crystal & space group & functional & plasma energy [eV] & rms Fermi velocity ⟨v_F²⟩^(1/2) [×10⁵ m/s] & product of resistivity and mean free path [×10⁻¹⁶ Ω m²] & lowest free-carrier plasma energy [eV] & largest principal value of ω$_p$ [eV] & resistivity–mean free path product along the best axis [×10⁻¹⁶ Ω m²] \\
\hline
LaIrPtGa$_2$ intermetallic & P4/nmm, No. 129 & r²SCAN & 3.95 & 4.90 & 16.6 & 3.28 & 4.25 & 14.2 \\
NiPd$_2$Pt$_2$ intermetallic & R$\bar{3}$m, No. 166 & r²SCAN & 6.58 & 5.40 & 7.30 & 4.03 & 7.53 & 5.55 \\
Y3Bi2As & I4/mmm & r²SCAN+rVV10 & 1.82 & 5.73 & 87.9 & 1.77 & 1.90 & 79.2 \\
PS$_2$Se$_3$Th$_6$ & C2/m, No. 12 & r²SCAN+rVV10 & 4.35 & 5.56 & 15.6 & 3.96 & 4.61 & 14.1 \\